Simulation summary

compound & case & functional & workfunction [eV] \\
\hline
TiZrPTe2 & two-dimensional crystal, uniaxial ΔL/L0 = +1.2% along the in-plane direction orthogonal to a shortest lattice vector & DFT-PBE & 5.01 \\
cobaltous bromide (CoBr2) & two-dimensional crystal & DFT (LDA) & 5.69 \\
CoNiBr4 & two-dimensional crystal & DFT (LDA) & 5.72 \\
tungsten(IV) telluride (WTe2) & two-dimensional crystal & DFT-r2SCAN & 4.59 \\